We ran PBEsol+SOC on IrLi2I3Br3 (P1) (remark: doubtful: it includes the strain energy of another functional's geometry) and found that its energy of mixing from Li2IrBr6 and Li2IrI6 in the P-31m structure is -0.55 meV/atom.